DFT results

| Crystal | Space group | System | experiment | Method | Remark | Result |
|---|---|---|---|---|---|---|
| Ga1 In1 O3 | #36 | uniaxial ε_[100] = +1.5%, ε⊥ = 0 | unstrained Ga1 In1 O3 (β-Ga2O3 type, C2/m): band gap = 3.3 eV (approximate) | HSE06+D3(BJ) | - | calculated bandgap 3.31 eV |
| Cs1 S2 Sc1 | #164 | - | - | LDA | - | volume 24.1 Å³/atom |
| Sn1 Ta1 Ti2 | #123 | - | - | MS-B86bl | - | volume 18.0 Å³/atom |
| Ag1 Br6 Na1 Sn2 | #146 | - | - | SevenNet-0 (machine-learned potential) | - | volume 34.3 Å³/atom |
| indium selenoiodide | #12 | - | - | rVV10 | doubtful: it relaxed to a cell whose proportions differ from the given one's by over 8% | harmonic average of the effective mass of holes over crystal directions 0.353 m₀; Voigt–Reuss–Hill shear modulus 7.94 GPa; Hill Young's modulus EH 20.96 GPa; polycrystalline Poisson's ratio ν (Hill average) 0.321 |
| Al5 As2 P3 | #44 | - | - | optB88-vdW | - | ΔHf -0.68 eV atom⁻¹ |
| Al1 As1 B1 Sb1 | #25 | - | - | rSCAN | - | calculated bandgap 0.00 eV |
| Ti4ZnInO2 | P-6m2 | - | - | PBEsol | - | bulk modulus B 150 GPa |